* hexagonal Al9NiFeBa [P-6m2, #187]: DFT-PBEsol heat of formation -0.39 eV atom⁻¹
* rhombohedral ZnGaInO4 [R3m, #160]: DFT-r2SCAN heat of formation -1.88 eV atom⁻¹
* monoclinic Al2GaIn3N6 [Cm, #8]: rSCAN (remark: doubtful: it includes the strain energy of another functional's geometry) heat of formation -0.64 eV atom⁻¹
* InAlN2 [P3m1]: PET-OMAD-S (machine-learned potential) heat of formation -0.65 eV atom⁻¹
* trigonal WMo2O9 [P-3m1, #164]: DFT-PBEsol heat of formation -2.03 eV atom⁻¹
* AuAg [R-3m]: DFT-PBE heat of formation -0.05 eV atom⁻¹ [experiment: Ag0.5Au0.5 (alloy, Fm-3m): formation enthalpy -0.95 kcal/mol (solid solution)]
* rhombohedral AlYO3 [R-3c, #167]: DFT (LDA) (remark: doubtful: it includes the strain energy of another functional's geometry) heat of formation -3.68 eV atom⁻¹ [experiment: AlYO3 (perovskite, Pnma): formation enthalpy -1813.4 kJ/mol (298 K)]
* TiSe [Pnma]: DFT-r2SCAN heat of formation -1.27 eV atom⁻¹ [experiment: TiSe (phase not stated): formation enthalpy -222 kJ/mol (298.15 K, provisional value, uncertainty 42 kJ/mol, phase homogeneity range uncertain, calorimetry)]